Computed values

Calculations on a Zn atom (bonded to 4 O; 3.77 Å from the defect) at interstitial H (charge +1; as a hydroxyl; nearest metals Zn at 2.5 Å, In at 2.5 Å, In at 2.7 Å, In at 2.7 Å and In at 2.8 Å) in amorphous oxide of In and Zn in the atomic ratio 1:2 with r2SCAN (remark: such values missed their lab check; a learned potential made the glass) yield a ⁶⁷Zn NMR quadrupolar coupling parameter C_Q of -19.7 MHz and a η_Q of 0.33. Calculations on interstitial H in a non-crystalline In-Ga-Zn mixed oxide (In:Ga:Zn = 2:1:3 by moles of metal) (162-atom cell, configuration 5, Fermi energy at the conduction band edge, ½H2 reference) with HSE06 (relaxed in HSE06) (remark: a learned potential made the glass; not checked against measurements) yield a formation energy of the most favorable site in the +1 charge state of -1.35 eV, a defect formation energy at the lowest-energy site (q = -1, only the hydride counted for q = -1) of 0.48 eV and a defect formation energy at the lowest-energy site (q = -1, OH beside two trapped electrons) of 0.25 eV. Calculations on a W interstitial defect (W(i)) in corundum (Al2O3) (optimal growth conditions for doping, W at 0 eV on a chemical-potential scale where the pure element is 0) with r²SCAN with HSE06 band edges (remark: a lower state may be missing; an unsure finite-size correction; the guest may have taken a host atom's site; not checked against measurements) yield a formation energy (charge +5, Fermi level at VBM) of -7.53 eV, a formation energy (charge +4, Fermi level at VBM) of -5.55 eV, a formation energy (charge +3, Fermi level at VBM) of -2.42 eV and a formation energy with the Fermi level at midgap of 9.75 eV. With r²SCAN+rVV10, we obtain for SiMe3(NMe2) adsorbed on β-Si3N4(0001) with 6.0 OH and 6.0 NH per nm² (molecular adsorption, coverage 0.67 nm⁻²) (remark: the surface is metastable, as it has a lower form) a net atoms-in-molecules (Bader) charge on the adsorbate of 0.13 e and an adsorption-induced vacuum level shift of -0.91 eV. With PBE0-D3(BJ)/SMD//B3LYP-D4 with no outer waters, we obtain for the anation of [Bi(H2O)8]³⁺ by H3SiO4⁻ in aqueous medium to yield [Bi(H3SiO4)(H2O)7]²⁺ and H2O (ligand, in any protonation state: silicate) (remark: the same calculation in ωB97M-V/SMD missed its lab check; the method's mean absolute error on like measurements is 8.8 log units) a log₁₀ K_bind (25 °C) of 16.8. With r²SCAN + T-matrix and Boltzmann transport, we obtain for Te on Ge's site in diamond-cubic Ge (Fd-3m) (charge +2, no free-carrier scattering, 1e20 defects/cm³) (remark: this method missed its lab check on dopants that give free carriers) a lattice thermal conductivity at room temperature with a boundary scattering length of 20 nm of 7.18 W/m·K, a lattice thermal conductivity at room temperature with a boundary scattering length of 100 nm of 14.3 W/m·K and a lattice thermal conductivity at room temperature with a boundary scattering length of 1000 nm of 24.7 W/m·K. With PBEsol, we obtain for w-Al0.67Sc0.33N:Ga with Ga at 16.7% of cation sites ((0001) thin film, in-plane biaxial strain +3%, one Al24Sc16Ga8N48 quasirandom supercell, homogeneous ferroelectric switching along the path through the planar h-BN-like configuration) a P_s = ΔP/2 along the c axis of 87.7 μC cm⁻². With ωB97M-V//ωB97X-D3(BJ), we obtain for the oxidative addition [Ir(Me-amd)(CO)] + HCl → [IrH(Me-amd)Cl(CO)] in the gas phase (Me-amd: N,N'-dimethylacetamidinate) (remark: this method missed its lab check on transition metals' reaction enthalpies) a ΔH of reaction at 298 K of -212.2 kJ mol⁻¹, a Gibbs free energy change for the reaction at 100 °C and 1 bar of -156.4 kJ mol⁻¹, a Gibbs free energy change for the reaction at 200 °C and 1 bar of -141.2 kJ mol⁻¹, a Gibbs free energy change for the reaction at 300 °C and 1 bar of -126.1 kJ mol⁻¹ and a Gibbs free energy change for the reaction at 400 °C and 1 bar of -111.1 kJ mol⁻¹. With LC-ωPBE-D3(BJ)/SMD//B3LYP-D4, we obtain for the aqueous cleavage of the Si-N bond of Si(NHSiH3)2(OH)-NHSiH3 (a cluster model of silicon nitride) by water (helped by H2PO4⁻) (3 further explicit waters, etchant at 1 mol/L, associative path) (remark: this method missed its lab check; the change with temperature is unreliable; ωB97M-V's Si-N barriers are far below those from measured etch rates) a common logarithm of the transition-state theory (TST) rate per bond per second in 1 molar etchant at 80 °C of 0.1 and a common logarithm of the transition-state theory (TST) rate per bond per second in 1 molar etchant at 160 °C of 0.6. With DD-RSH-CAM, we obtain for a Se dopant on an O site (Se(O)) in c-In2O3 a r_min(Se–O), charge state q = +6 of 1.66 angstrom, a distance of the Se atom from the lattice site, charge +6 of 2.03 angstrom, a r_min(Se–O), charge state q = +4 of 1.73 angstrom, a distance of the Se atom from the lattice site, charge +4 of 1.86 angstrom, a r_min(Se–O), charge state q = +2 of 1.78 angstrom and a distance of the Se atom from the lattice site, charge +2 of 0.98 angstrom. With transition-state theory on r²SCAN-D4//PBE0-D3(BJ), we obtain for the gas-phase reaction SbH2(OiPr) → SbH2(OH) + propene (remark: not checked against measurements) a log10(k∞/s⁻¹) at 200 °C of -11.2, a log10(k∞/s⁻¹) at 300 °C of -6.8 and a log10(k∞/s⁻¹) at 400 °C of -3.7. Calculations on a B interstitial defect (B(i)) in HfSiO4 (I4_1/amd) (lowest-energy state along the hop path) with r2SCAN (remark: a rival form or path lies close; not checked against measurements) yield a minimum eigenvalue of the elastic dipole tensor P(q = -1), electron chemical potential at the VBM (positive for a defect that expands the host) of 8.1 eV, an intermediate principal double-force moment of the defect (elastic dipole, positive = expansive), charge -1, Fermi level at the top of the valence band of 20.8 eV and a largest elastic dipole eigenvalue at charge -1, Fermi energy at the valence-band maximum (positive if the lattice expands) of 31.2 eV.